Calculated properties

r²SCAN+rVV10 run on Cs2Sn2O3 [Pnma], for T = 300 K finished: median speed (heat carriers along the worst direction) = 0.79 km/s, median lifetime (heat carriers along the worst direction) = 14 ps
DFT (r2SCAN) run on NaSbP2S6 [P21] finished: strongest Raman line = 304 cm-1, strongest Raman line percent of area = 7, strongest Raman line efficiency = 810 ×10⁻⁹ per cm per sr, total Raman efficiency = 11000 ×10⁻⁹ per cm per sr, mean electronic permittivity = 5.45